DFT results

## intergranular diffusion of Ag along the Σ5 (210)[001] symmetrical tilt boundary in fcc Ir
RPBE results
remark: the same calculation in r2SCAN missed its lab check
migration barrier of the Ag_Ir–V_Ir complex in the [001] direction: 1.93 eV
migration barrier of the Ag_Ir–V_Ir complex in the [1-20] direction: 2.26 eV
activation energy for migration of the Ag interstitial or interstitialcy along [001]: 1.85 eV
activation energy for migration of the Ag interstitial or interstitialcy along [1-20]: 2.52 eV